β-GaS in P63/mmc by PET-OMat-S+D3(BJ) (machine-learned potential) → formation enthalpy -0.7 eV atom⁻¹ [observed: formation enthalpy -209.3 kJ/mol (298 K)]
fluorite-type cobalt disilicide by WC → density of states N(E) averaged over approximately EF ± 0.4 eV 0.366 states/eV per atom
BiSbSeTe2 in C2/m, sheet, 3 layers by PET-OMAD-S+D3(BJ) (machine-learned potential) → cleavage energy Ecl 0.7 J/m2
CoNi3Si8 in P4/mmm, #123, Mn_Ni (site 2 of 2), 1/12 substitution by LDA → ΔE_sub -0.2 eV
GaAlN2 in P3m1, #156 by PBE0@PBE → calculated largest gap near EF 4.656 eV, calculated HOMO-LUMO gap 4.656 eV
PbSnSSe in R3m, #160, (11-20)-oriented surface, 8.5-Å-thick slab by PBE0@PBE → calculated electronic band gap 2.2 eV
Mn2IrGe in F-43m, #216, (110)-oriented surface, 4.1-Å-thick slab by PBEsol → net magnetization 2.0 μ_B/atom
theta-alumina, (100)-oriented surface, 11.5-Å-thick slab by PBE (remark: doubtful: it includes the strain energy of another functional's geometry) → specific surface energy 0.7 J/m2 [observed: Al2O3 (phase not stated): mean surface energy 0.905 J/m² (polycrystal)]
Pd3Ag in I4/mmm by LDA → density of states N(E) averaged over approximately EF ± 0.2 eV 1.294 states/eV per atom, average electron speed at the Fermi level 2.545 10⁵ m/s
InGa2As3 in Cm, #8, V_As (q = 0) (next to 3 Ga and 1 In), pure-element reservoirs, 30-atom supercell by PW91 (remark: doubtful: it includes the strain energy of another functional's geometry) → E_form 2.3 eV
AlIn3O6 in R3, #146 by MACE-MPA-0 (machine-learned potential) → V/N 12 Å³ per atom
ZrAgZnC2 in I-4m2, #119 by PBE → V/N 19 Å³ per atom
phosphorus (P), Sb_P in a sheet, 1/32 substitution by r²SCAN → lattice parameter along the a axis 3.291 Å, out-of-plane distance between the outermost atoms 1.665 Å, average distance from the dopant site to its 3 nearest neighbors 2.545 Å, relative change in area per atom 1.466 %
cubic Laves phase Be2Cu, Pd_Cu, 25% Pd substitution by PBEsol → density of states N(E) averaged over approximately EF ± 0.4 eV 0.184 states/eV per atom
ZnHgTe2 in P-4m2, #115 by PBEsol → highest Gamma-point phonon wavenumber of the calculated cell 173.8 1/cm, mixing energy relative to HgTe and ZnTe in the F-43m structure 12.47 meV atom⁻¹
Fe3Co2Ni in P-3m1, #164, (11-20)-oriented surface, 6.0-Å-thick slab by PBE → work function 4.8 eV
YSeH in P-6m2, (11-20) surface, 9.5 Å film by HSE06@PBE → calculated electronic band gap 2.5 eV
BaSrBiCl in P4/mmm, #123, V_Bi (q = 0), pure-element reservoirs, 32-atom supercell by PBE+D3(BJ) (remark: doubtful: it includes the strain energy of another functional's geometry) → E_form 3.2 eV
Pt5TlSi in P4/mmm, #123, with +2.25% equibiaxial strain parallel to (001) in the ordered crystal's frame by LDA (remark: doubtful) → density of states N(E) averaged over approximately EF ± 0.4 eV 0.462 states/eV per atom
Y2CdZrO6 in P2_1/c, #14, (001)-oriented surface, 8.6-Å-thick slab by PBE → specific surface energy 1.2 J/m2
dhcp aluminum, (0001)-oriented surface, 7.1-Å-thick slab by PBE → specific surface energy 0.8 J/m2 [observed: Al (Fm-3m): mean surface energy 1.1 J/m² (300 K, approximate)]
tantalum ditelluride (TaTe2) in P6_3mc, #186, 2D sheet, 4L by LDA → work function 5.2 eV
cadmium thioaluminate (CdAl2S4) in I4_1/amd, #141 by PBE0@PBE → calculated largest gap near EF 4.223 eV, calculated HOMO-LUMO gap 4.223 eV [observed: CdAl2S4 (tetragonal, I-4): band gap 4.2 eV (approximate)]
NbSnS2Se2 in P2/m, #10, 2D sheet, 1-layer by PBE+D3(BJ) → cleavage energy Ecl 0.4 J/m2
disilicon carbide (Si2C) in C222_1, #20 by PET-MAD-S 1.6 (machine-learned potential) → mixing enthalpy (reference states: Si and C, both in space group P43212) -75.14 meV atom⁻¹
Ga2AlAs3 in I-4m2, #119 by mBJ → calculated largest gap near EF 1.546 eV, calculated HOMO-LUMO gap 1.546 eV
CeFeSi in P4/nmm, #129 by PBEsol (remark: doubtful) → density of states N(E) averaged over approximately EF ± 0.2 eV 1.312 states/eV per atom, spin polarization near EF 21.75 %
CoNiGeSi in Pmc2_1, #26, (010)-oriented surface, 11.8-Å-thick slab by PBE → work function 4.3 eV
TaPO5, (100)-oriented film, ca. 10 Å thick, in the ordered crystal's own setting, outermost O sites occupied by Se by rVV10 → calculated lowest direct bandgap 0.801 eV
Sn3Si5 in P3m1 by r²SCAN → lattice parameter along the a axis 4.133 Å, c lattice constant 13.68 Å
MnFe2Co2 in C2/m by PET-OMat-S (machine-learned potential) → lowest optical-branch frequency at the BZ center (negative for an imaginary mode) 197.9 1/cm
Ge7Si in R3m, #160, As_Ge (site 2 of 7), 14.3% As substitution by PBEsol → lattice parameter along the a axis 4.074 Å, c lattice constant 38.23 Å, average distance from the dopant site to its 4 nearest neighbors 2.451 Å, per-atom volume change ΔV/V0 2.304 %